According to r2SCAN, Zn substituting for Cd (site 1 of 2) in Ba₂Cd₂Sb₃ (space group C2/m) (site fraction 1/8) has a calculated width of the largest electronic gap close to EF of 0.221 eV and a calculated gap between the highest occupied and lowest unoccupied levels of 0.221 eV.